Simulation summary

| Compound | Symmetry | Case | Theory | Result |
|---|---|---|---|---|
| NiₓMg₁₋ₓTiO₃ (x = 0.625) | R3̄ | random substitutional alloy | r2SCAN+U | mean nearest neighbour distances (Ni–O) 2.08 Å; mean nearest neighbour distances (Mg–O) 2.09 Å |
| YGe0.233Si0.767 | Cmcm | random alloy | r2SCAN meta-GGA | mean nearest neighbour distances (Ge–Ge) 2.65 Å; mean nearest neighbour distances (Ge–Si) 2.58 Å; mean nearest neighbour distances (Si–Si) 2.50 Å |
| In0.733Ca0.267Te | Fm-3m | random alloy | r2SCAN+rVV10 | mean nearest neighbour distances (In–Te) 3.12 Å; mean nearest neighbour distances (Ca–Te) 3.14 Å |
| Hf₂Si₀.₂₅Ga₀.₇₅ | I4/mcm | random substitutional alloy | r2SCAN meta-GGA | mean nearest neighbour distances (Hf–Si) 2.82 Å; mean nearest neighbour distances (Hf–Ga) 2.84 Å; mean nearest neighbour distances (Si–Si) 2.60 Å; mean nearest neighbour distances (Si–Ga) 2.62 Å; mean nearest neighbour distances (Ga–Ga) 2.63 Å |
| TiVGeC | P6₃/mmc | random substitutional alloy | r2SCAN meta-GGA | mean nearest neighbour distances (Ti–C) 2.11 Å; mean nearest neighbour distances (V–C) 2.05 Å |
| Cu₃Sb₀.₇₅Fe₀.₂₅S₄ | I4̄2m | random substitutional alloy | r2SCAN meta-GGA | mean nearest neighbour distances (Sb–S) 2.43 Å; mean nearest neighbour distances (Fe–S) 2.26 Å |
| SrCuTeₓS₁₋ₓF (x = 0.233) | P4/nmm | random substitutional alloy | r2SCAN meta-GGA | mean nearest neighbour distances (Cu–Te) 2.68 Å; mean nearest neighbour distances (Cu–S) 2.45 Å |
| Ca₃Ge₀.₄₇₆Sn₀.₅₂₄O | Pm3̄m | random substitutional alloy | r2SCAN meta-GGA | mean nearest neighbour distances (Ca–Ge) 3.35 Å; mean nearest neighbour distances (Ca–Sn) 3.39 Å |
| SiₓIr₁₋ₓC (x = 0.867) | F4̄3m | random substitutional alloy | r2SCAN meta-GGA | mean nearest neighbour distances (Si–C) 1.89 Å; mean nearest neighbour distances (Ir–C) 2.01 Å |
| GdTaₓNb₁₋ₓO₄ (x = 0.25) | C2/c | random substitutional alloy | r2SCAN meta-GGA | mean nearest neighbour distances (Ta–O) 1.89 Å; mean nearest neighbour distances (Nb–O) 1.89 Å |
| SnSe₁₋ₓTeₓ (x = 0.5) | Pnma | random substitutional alloy | r2SCAN+rVV10 | mean nearest neighbour distances (Sn–Se) 2.78 Å; mean nearest neighbour distances (Sn–Te) 2.96 Å |
| SnₓTi₁₋ₓSe₂ (x = 0.758) | P3̄m1 | random substitutional alloy | r2SCAN+rVV10 | mean nearest neighbour distances (Sn–Se) 2.71 Å; mean nearest neighbour distances (Ti–Se) 2.60 Å |